Calculated properties

formula	space group	functional	calculated minimum direct band gap [eV]	calculated band gap including spin-orbit coupling [eV]	crystallographic density Dx [g/cm3]	E_compound − E_competing phases [meV/atom]
Cu2BeSiTe4	I-42m	HSE06+D3	1.16	0.69	5.85	17